First-principles data

We ran r²SCAN on Li6Sr3Ta2O11 (Pmma) and found that its ∂E$_{g}$/∂p is -1.0 meV/GPa, its calculated dE_g/d ln V is 0.10 eV, its calculated direct band gap deformation potential ∂E$_{g}$,dir/∂ln V is -1.12 eV and its bulk modulus under hydrostatic loading is 102 GPa.

We ran r²SCAN+rVV10 on Al1 In1 Te4 Zn1 (I$\bar{4}$) and found that its ∂E$_{g}$/∂p is -83.5 meV/GPa, its calculated dE_g/d ln V is 2.83 eV, its calculated direct band gap deformation potential ∂E$_{g}$,dir/∂ln V is -1.61 eV and its bulk modulus under hydrostatic loading is 33.9 GPa.

We ran r²SCAN+U on Ni2ScGeO6 (P1) and found that its ∂E$_{g}$/∂p is 0.4 meV/GPa, its calculated dE_g/d ln V is -0.07 eV, its calculated direct band gap deformation potential ∂E$_{g}$,dir/∂ln V is -0.42 eV, its logarithmic derivative of the magnetic moment with respect to volume is 0.55 and its bulk modulus under hydrostatic loading is 204 GPa.

We ran r²SCAN on Ag1 Bi1 Cu1 F6 (C2/c) and found that its ∂E$_{g}$/∂p is -35.3 meV/GPa, its calculated dE_g/d ln V is 1.10 eV, its calculated direct band gap deformation potential ∂E$_{g}$,dir/∂ln V is 1.02 eV, its logarithmic derivative of the magnetic moment with respect to volume is 0.11 and its bulk modulus under hydrostatic loading is 31.2 GPa.

When YSbSe3 (P21/m) is calculated with r²SCAN+rVV10, the ∂E$_{g}$/∂p is -41.5 meV/GPa, the calculated dE_g/d ln V is 1.18 eV, the calculated direct band gap deformation potential ∂E$_{g}$,dir/∂ln V is 2.02 eV and the bulk modulus under hydrostatic loading is 28.5 GPa.

When Br7 S1 Ta3 (Cm) is calculated with r²SCAN+rVV10, the ∂E$_{g}$/∂p is -0.1 meV/GPa, the calculated dE_g/d ln V is 0.00 eV, the calculated direct band gap deformation potential ∂E$_{g}$,dir/∂ln V is -0.08 eV and the bulk modulus under hydrostatic loading is 28.9 GPa.

We ran r²SCAN on Li8 O6 Si1 (P6$_{3}$cm) and found that its ∂E$_{g}$/∂p is 60.0 meV/GPa, its calculated dE_g/d ln V is -5.07 eV, its calculated direct band gap deformation potential ∂E$_{g}$,dir/∂ln V is -5.07 eV and its bulk modulus under hydrostatic loading is 84.6 GPa.

We ran r²SCAN on Ba2 H3 N1 O6 (P$\bar{6}$2m) and found that its ∂E$_{g}$/∂p is -90.7 meV/GPa, its calculated dE_g/d ln V is 4.49 eV, its calculated direct band gap deformation potential ∂E$_{g}$,dir/∂ln V is 4.49 eV and its bulk modulus under hydrostatic loading is 49.5 GPa.

When Pb(OH)Br (Pnma) is calculated with r²SCAN, the ∂E$_{g}$/∂p is -14.7 meV/GPa, the calculated dE_g/d ln V is 0.44 eV, the calculated direct band gap deformation potential ∂E$_{g}$,dir/∂ln V is 0.05 eV and the bulk modulus under hydrostatic loading is 30.1 GPa.

We ran r²SCAN+rVV10 on Ag1 La5 Se8 (I$\bar{4}$) and found that its ∂E$_{g}$/∂p is -16.4 meV/GPa, its calculated dE_g/d ln V is 1.08 eV, its calculated direct band gap deformation potential ∂E$_{g}$,dir/∂ln V is 1.36 eV and its bulk modulus under hydrostatic loading is 65.4 GPa.

We ran r²SCAN on isokite (CaMg(PO$_{4}$)F) and found that its ∂E$_{g}$/∂p is 73.2 meV/GPa, its calculated dE_g/d ln V is -7.29 eV, its calculated direct band gap deformation potential ∂E$_{g}$,dir/∂ln V is -7.29 eV and its bulk modulus under hydrostatic loading is 99.7 GPa.

We ran r²SCAN+U on Co(VO)2(PO4)2·4H2O (P-1) and found that its ∂E$_{g}$/∂p is 6.7 meV/GPa, its calculated dE_g/d ln V is -0.53 eV, its calculated direct band gap deformation potential ∂E$_{g}$,dir/∂ln V is -0.53 eV, its logarithmic derivative of the magnetic moment with respect to volume is 0.13 and its bulk modulus under hydrostatic loading is 79.2 GPa.

We ran r²SCAN on LBO (LiB$_{3}$O$_{5}$) and found that its ∂E$_{g}$/∂p is 55.9 meV/GPa, its calculated dE_g/d ln V is -4.84 eV, its calculated direct band gap deformation potential ∂E$_{g}$,dir/∂ln V is -4.84 eV and its bulk modulus under hydrostatic loading is 86.5 GPa.

We ran r²SCAN+U on Mo1 O5 V1 (Cm) and found that its ∂E$_{g}$/∂p is -6.7 meV/GPa, its calculated dE_g/d ln V is 0.47 eV, its calculated direct band gap deformation potential ∂E$_{g}$,dir/∂ln V is 1.95 eV, its logarithmic derivative of the magnetic moment with respect to volume is 0.43 and its bulk modulus under hydrostatic loading is 69.2 GPa.

We ran r²SCAN+rVV10 on C$_{24}$H$_{28}$N$_{2}$O$_{6}$ (P$\bar{1}$) and found that its ∂E$_{g}$/∂p is -19.4 meV/GPa, its calculated dE_g/d ln V is 0.23 eV, its calculated direct band gap deformation potential ∂E$_{g}$,dir/∂ln V is 0.56 eV and its bulk modulus under hydrostatic loading is 12.1 GPa.

We ran r²SCAN+rVV10 on FeOCl-type ZrNCl and found that its ∂E$_{g}$/∂p is -3.1 meV/GPa, its calculated dE_g/d ln V is 0.08 eV, its calculated direct band gap deformation potential ∂E$_{g}$,dir/∂ln V is 0.08 eV and its bulk modulus under hydrostatic loading is 26.8 GPa.

We ran r²SCAN+U on Ca1 Co1 F6 Li1 (C2/c) and found that its ∂E$_{g}$/∂p is 2.6 meV/GPa, its calculated dE_g/d ln V is -0.18 eV, its calculated direct band gap deformation potential ∂E$_{g}$,dir/∂ln V is -0.18 eV, its logarithmic derivative of the magnetic moment with respect to volume is 0.01 and its bulk modulus under hydrostatic loading is 69.3 GPa.

When Ba3 O16 P4 Sc2 (P2$_{1}$/c) is calculated with r²SCAN, the ∂E$_{g}$/∂p is 67.0 meV/GPa, the calculated dE_g/d ln V is -3.59 eV, the calculated direct band gap deformation potential ∂E$_{g}$,dir/∂ln V is -3.59 eV and the bulk modulus under hydrostatic loading is 53.5 GPa.

We ran r²SCAN on H4 Mn1 N2 O4 S1 (Pccn) and found that its ∂E$_{g}$/∂p is -64.0 meV/GPa, its calculated dE_g/d ln V is 2.38 eV, its calculated direct band gap deformation potential ∂E$_{g}$,dir/∂ln V is 2.95 eV, its logarithmic derivative of the magnetic moment with respect to volume is 0.01 and its bulk modulus under hydrostatic loading is 37.1 GPa.

When InTiIrO6 (P42nm) is calculated with r²SCAN, the ∂E$_{g}$/∂p is -3.0 meV/GPa, the calculated dE_g/d ln V is 0.67 eV, the calculated direct band gap deformation potential ∂E$_{g}$,dir/∂ln V is 0.17 eV, the logarithmic derivative of the magnetic moment with respect to volume is 0.21 and the bulk modulus under hydrostatic loading is 223 GPa.

When Ag1 Au1 Ga2 Se4 (I$\bar{4}$) is calculated with r²SCAN+rVV10, the ∂E$_{g}$/∂p is 48.3 meV/GPa, the calculated dE_g/d ln V is -3.16 eV, the calculated direct band gap deformation potential ∂E$_{g}$,dir/∂ln V is -3.16 eV and the bulk modulus under hydrostatic loading is 65.3 GPa.

We ran r²SCAN on orthorhombic Sr$_{2}$Si and found that its ∂E$_{g}$/∂p is -34.6 meV/GPa, its calculated dE_g/d ln V is 1.05 eV, its calculated direct band gap deformation potential ∂E$_{g}$,dir/∂ln V is 1.05 eV and its bulk modulus under hydrostatic loading is 30.5 GPa.

We ran r²SCAN on Sn3B3O7F (Pna21) and found that its ∂E$_{g}$/∂p is -192 meV/GPa, its calculated dE_g/d ln V is 5.01 eV, its calculated direct band gap deformation potential ∂E$_{g}$,dir/∂ln V is 5.09 eV and its bulk modulus under hydrostatic loading is 26.1 GPa.

We ran r²SCAN on Rb2PdH4 (P42/mnm) and found that its ∂E$_{g}$/∂p is 13.3 meV/GPa, its calculated dE_g/d ln V is -0.19 eV, its calculated direct band gap deformation potential ∂E$_{g}$,dir/∂ln V is -0.07 eV and its bulk modulus under hydrostatic loading is 14.4 GPa.